Calculated properties

PBEsol run on Ru: the Ru(0001) surface with 2 Cl and 1 Cu added, and 1 Ru removed, structure 3ee14e finished: energy relative to the starting structure = -0.35 eV
r2SCAN run on CaCr4Al8 [I4/mmm], H_{i} defect finished: binding energy of a single interstitial H atom = -0.02 eV, relaxation volume of one H interstitial = -0.4 Å^3, total magnetic moment of the cell with one extra H atom relative to the pristine cell = 0.00 μ_B
r2SCAN run on Ba2SrPd2 [R-3], (0001) surface finished: surface formation energy = 0.49 J/m^2
r2SCAN run on Li2TeO4 [P-1] finished: computed band-gap energy = 3.17 eV